At the rev-vdW-DF2 level, complex of Ni_W and a nearby H adatom in unsupported monolayer 2H-WS2 (remark: not checked against measurements) shows a formation energy when neutral (from fcc Ni, H2 gas and bcc W) of 4.01 eV.

According to r2SCAN+rVV10, complex of Co_W and a nearby H adatom in unsupported monolayer 2H-WSe2 (remark: not checked against measurements) has a formation energy when neutral (from hcp Co, H2 gas and bcc W) of 3.03 eV.

According to r2SCAN+rVV10, an adatom of Cs on free-standing monolayer 2H-MoS2 (remark: depends on the cell's size; not checked against measurements) has a neutral defect formation energy referenced to bcc Cs of -1.54 eV.